Computed values

compound, space group, case, method, remark, result
Hg2Zn2S3Se, Cm, -, DFT-HSE06, -, shear modulus (Hill average) 23.45 GPa; Young's modulus (Hill average) 62.58 GPa; Poisson's ratio (Hill average) 0.335; longitudinal speed of sound in a polycrystal 3.898 km/s; transverse speed of sound in a polycrystal 1.943 km/s; elastic Debye temperature 226.2 K
W₂MoCrN₄, No. 187, "neutral C in an interstitial position, 32-atom cell, chemical potentials of the pure elements", DFT-HSE06, doubtful: it includes the strain energy of another functional's geometry, defect formation energy 3.3 eV